Simulation summary

With transition-state theory on optB88-vdW//r2SCAN+rVV10, we obtain for H2 adsorbed on methylated amorphous SiO2 (a model of SiOCH), with 2.8 Si-CH3 and 1.4 OH per nm², carrying the product of O-H* + Ru(C6H6)(chd) → O-Ru(C6H6)(chd·H)* (1.45 nm² cell) (remark: not checked against measurements; one patch of a glass that a learned potential made; the slab may have a lower form) a decadic logarithm of the molecular desorption rate constant in s⁻¹ at 150 °C of 12.7, a decadic logarithm of the molecular desorption rate constant in s⁻¹ at 250 °C of 12.8, a decadic logarithm of the molecular desorption rate constant in s⁻¹ at 350 °C of 12.8 and a decadic logarithm of the molecular desorption rate constant in s⁻¹ at 450 °C of 12.8.

With transition-state theory on optB88-vdW//r2SCAN+rVV10, we obtain for Mo(CO)6 adsorbed on (0001) face of beta-Si3N4 with a mixed termination of 6.0 Cl and 6.0 NH per square nanometre (1.50 nm² cell) (remark: not checked against measurements) a decadic logarithm of the molecular desorption rate constant in s⁻¹ at 150 °C of 12.2.

Calculations on bis(ethylcyclopentadienyl)ruthenium adsorbed on a full inhibitor layer of ethanethiol (bound by EtSH → C2H5S* + ½ H2; 6.3 per nm²) on bare Ru(0001) surface (1.57 nm² cell) with transition-state theory on rev-vdW-DF2//r2SCAN+rVV10 (remark: not checked against measurements; with estimated vibrations) yield a decadic logarithm of the molecular desorption rate constant in s⁻¹ at 150 °C of 12.6.

Calculations on (cyclopentadienyl)tris(dimethylamido)hafnium adsorbed on a full inhibitor layer of 1-octanethiol (bound by OctSH → C8H17S* + ½ H2; 6.1 per nm²), less one molecule per cell, on bare Cu(111) surface (1.48 nm² cell) with transition-state theory on optB88-vdW//r2SCAN+rVV10 (remark: not checked against measurements; with estimated vibrations) yield a decadic logarithm of the molecular desorption rate constant in s⁻¹ at 150 °C of 10.8 and a decadic logarithm of the molecular desorption rate constant in s⁻¹ at 250 °C of 12.4.